formula; space group; case; functional; computed E_g [eV]
scandium cadmium aluminum oxide ScCd3AlO6; R3m; lattice parameters set to ScZn3AlO6 values; DFT-LDA; 1.01